DFT results

| Compound | System | Method | Remark | Result |
|---|---|---|---|---|
| Ge(111) terminated with one Cl per outermost Ge atom | etch step (*Ge)3GeCl + H(g) → (*Ge)2GeHCl + *Ge• (H• breaking the Ge-Ge back bond), cell area 1.25 nm² | HSE06-D3(BJ)//r2SCAN+rVV10 with a ωB97M-V cluster correction | r2SCAN+rVV10 missed its lab check on barriers; semilocal DFT tends to lower or remove radicals' barriers; the saddle may be that of another motion | activation barrier (from the adsorbed state) 0.23 eV; transition-state energy (relative to the separated reactants) 0.22 eV; overall barrier (largest rise from any state to a later one) 0.23 eV |
| (010)-oriented β-Ga2O3 with a hydroxylated surface, 5.8 terminal and 5.8 bridge-bonded OH per nm² | reaction O-H* + ZnCl2 → O-ZnCl* + HCl (first ligand exchange), surface supercell of 1.37 nm² | rev-vdW-DF2//r2SCAN+rVV10 | r2SCAN+rVV10 missed its lab check on barriers; a higher saddle may lie on the way; a lower path may exist; the saddle covers only a later part of the step | activation barrier (from the start of the path) 1.08 eV; transition-state energy (relative to the separated reactants) -0.29 eV; reverse barrier (from the adsorbed products) 0.68 eV |